First-principles data

At the HSE06+D3 level, CH₄Sb₂Te (No. 18) (at 0.5 GPa) shows a computed band gap of 1.0 eV.

According to DFT-LDA, ZrRh (No. 221) has a bulk modulus of 192 GPa.

According to r²SCAN, Ta4VWMn2 (P4/mmm) (+1% biaxial strain in the (001) plane) has a strain normal to the (001) plane of -0.816 %.

At the GGA-PBEsol level, LaV₂ (No. 191) (remark: not the ground state; doubtful) shows a density of states within about 0.2 eV of the Fermi level of 1.609 states/eV per atom and a mean Fermi velocity of 2.633 10⁵ m/s.

At the PBEsol+D3(BJ) level, LiCd₂GaS₄ (No. 82) (+4.5% biaxial strain in the (001) plane, other dimensions held) shows a computed band gap of 1.5 eV.

According to r²SCAN, InGa₅P₂Sb₄ (No. 156) (-0.75% biaxial strain in the (0001) plane) has a computed band gap of 0.0 eV.

At the GGA-PBEsol level, Zr3PdNiCuAl3 (P-6) (remark: without LO-TO splitting) shows a highest zone-center phonon frequency of 344 cm-1.

At the PET-OMAD-S (machine-learned potential) level, CaPdSn₂ (No. 62) shows a shear modulus (Hill average) of 21.66 GPa, a Young's modulus (Hill average) of 58.57 GPa, a Poisson's ratio (Hill average) of 0.352, a longitudinal speed of sound in a polycrystal of 3.676 km/s, a transverse speed of sound in a polycrystal of 1.757 km/s and an elastic Debye temperature of 207.7 K.